DFT results

Crystal	Symmetry	Functional	Result
Nb₂Ni₂Sn	Cmmm, no. 65	r2SCAN	bare plasma frequency ω_pl 4.22 eV; Fermi velocity v_F (rms) 4.26 ×10⁵ m/s; ρλ 12.1 ×10⁻¹⁶ Ω m²; smallest principal plasma frequency 3.28 eV; plasma frequency along the direction where it is highest 5.03 eV; resistivity × MFP along the best axis 8.50 ×10⁻¹⁶ Ω m²
La3AsPO	P21/m	r²SCAN+rVV10	bare plasma frequency ω_pl 2.13 eV; Fermi velocity v_F (rms) 3.57 ×10⁵ m/s; ρλ 42.5 ×10⁻¹⁶ Ω m²; smallest principal plasma frequency 1.55 eV; plasma frequency along the direction where it is highest 2.39 eV; resistivity × MFP along the best axis 36.6 ×10⁻¹⁶ Ω m²
BaPdAs2	Cmcm	r2SCAN	bare plasma frequency ω_pl 3.73 eV; Fermi velocity v_F (rms) 6.55 ×10⁵ m/s; ρλ 24.5 ×10⁻¹⁶ Ω m²; smallest principal plasma frequency 2.05 eV; plasma frequency along the direction where it is highest 4.76 eV; resistivity × MFP along the best axis 16.1 ×10⁻¹⁶ Ω m²
PdAu₇In₄	P1̄, no. 2	r2SCAN	bare plasma frequency ω_pl 5.46 eV; Fermi velocity v_F (rms) 8.37 ×10⁵ m/s; ρλ 14.6 ×10⁻¹⁶ Ω m²; smallest principal plasma frequency 5.04 eV; plasma frequency along the direction where it is highest 5.92 eV; resistivity × MFP along the best axis 13.0 ×10⁻¹⁶ Ω m²
CaTiNbIr2	I-4m2	r2SCAN	bare plasma frequency ω_pl 3.36 eV; Fermi velocity v_F (rms) 3.93 ×10⁵ m/s; ρλ 18.0 ×10⁻¹⁶ Ω m²; smallest principal plasma frequency 3.29 eV; plasma frequency along the direction where it is highest 3.51 eV; resistivity × MFP along the best axis 15.6 ×10⁻¹⁶ Ω m²
MnNiRuAl	F-43m	r2SCAN	bare plasma frequency ω_pl 1.90 eV; Fermi velocity v_F (rms) 3.06 ×10⁵ m/s; ρλ 51.4 ×10⁻¹⁶ Ω m²; transport spin polarisation -9 %
Sc8Ru2Pt	Imm2	r2SCAN	bare plasma frequency ω_pl 1.70 eV; Fermi velocity v_F (rms) 1.46 ×10⁵ m/s; ρλ 27.5 ×10⁻¹⁶ Ω m²; smallest principal plasma frequency 1.12 eV; plasma frequency along the direction where it is highest 2.39 eV; resistivity × MFP along the best axis 14.3 ×10⁻¹⁶ Ω m²
SrPdSb	I4₁md, no. 109	r²SCAN+rVV10	bare plasma frequency ω_pl 3.74 eV; Fermi velocity v_F (rms) 6.19 ×10⁵ m/s; ρλ 22.1 ×10⁻¹⁶ Ω m²; smallest principal plasma frequency 3.44 eV; plasma frequency along the direction where it is highest 3.88 eV; resistivity × MFP along the best axis 20.1 ×10⁻¹⁶ Ω m²